First-principles data

* Hg$_{3}$Au$_{2}$Ir$_{3}$Te$_{6}$ (Cmcm, orthorhombic): DFT-r2SCAN K$_{0}$ 82 GPa
* Mg$_{2}$InN (P6$_{3}$/mmc, hexagonal): r²SCAN+rVV10 K$_{0}$ 68 GPa
* double perovskite Ba$_{2}$MnMoO$_{6}$ (Fm$\bar{3}$m, cubic): r²SCAN+U K$_{0}$ 133 GPa
* Mn$_{3}$Nb$_{8}$O$_{16}$ (Pmna, orthorhombic): r²SCAN+U K$_{0}$ 139 GPa
* ThZr$_{2}$Ge$_{2}$N (Pmmn, orthorhombic): DFT-r2SCAN K$_{0}$ 147 GPa
* Ni$_{2}$Co$_{3}$Te$_{8}$ (P$\bar{3}$m1, trigonal): DFT-r2SCAN K$_{0}$ 68 GPa
* FeCuAl2 (Fm-3m): DFT-r2SCAN K$_{0}$ 138 GPa
* Sr$_{4}$ZrTiGe$_{2}$O$_{12}$ (P3$_{2}$21, trigonal): DFT-r2SCAN K$_{0}$ 185 GPa
* Li$_{2}$HgCl$_{4}$ (Cmmm, orthorhombic): r²SCAN+rVV10 K$_{0}$ 28 GPa
* NaLa$_{3}$GeS$_{3}$ (I4$_{1}$32, cubic): DFT-r2SCAN K$_{0}$ 56 GPa
* Pd3Pt3Sn2Si (P-62m): DFT-r2SCAN K$_{0}$ 176 GPa
* RbNaAgSbSe$_{4}$ (I$\bar{4}$, tetragonal): r²SCAN+rVV10 K$_{0}$ 26 GPa